Computed values

crystal  system  functional  distance between the closest pair of tungsten and carbon atoms [angstrom]
gaseous W(CO)5(CNMe)⁻  doublet, in loosely held pieces, anion of: pentacarbonyl(methyl isocyanide)tungsten  ωB97X-D3(BJ)  1.951